With optB88-vdW//rev-vdW-DF2, we obtain for the bond-breaking step (CH3)2NNH2* → CH3N(CH2)NH2* + H* on fluorine-precovered molybdenum (110), 10.7 F nm⁻² (1.12 nm² cell) (remark: the same calculation in rev-vdW-DF2 missed its lab check on clean surfaces' barriers; the layer rearranges into a higher form than its reference, and a lower one may exist; the layer has a lower arrangement that the search missed; the barrier may be too high, as the path starts above the reactants' lowest state) an intrinsic activation energy of the surface step, from the adsorbed reactant of 0.90 eV.
With RPBE//rev-vdW-DF2, we obtain for the reaction Ni(CH3CH(CH2)CH3)Cl* → NiCl* + CH3CH(CH2)CH3* on Al-terminated NiAl(100) (remark: the saddle has no imaginary mode on a rigid slab) an intrinsic activation energy of the surface step, from the adsorbed reactant of 0.39 eV.
Calculations on the surface reaction Ru(acac)2(CO)2* -> Ru(acac)(CO)2* + acac* on the (0001) surface of Ru precovered with 5.0 CH3 per nm² (1.59 nm² cell, acac: acetylacetonate) with rev-vdW-DF2 (remark: this method missed its lab check on clean surfaces' barriers) yield an intrinsic activation energy of the surface step, from the adsorbed reactant of 1.43 eV.
Calculations on the reaction IrH(CO)4* → Ir(CO)4* + H* on Ir(111) precovered with 7.8 O per nm² (1.03 nm² cell) with rev-vdW-DF2 (remark: this method missed its lab check on clean surfaces' barriers; the layer rearranges into a higher form than its reference, and a lower one may exist; an adsorbed state may be short-lived) yield an intrinsic activation energy of the surface step, from the adsorbed reactant of 0.02 eV.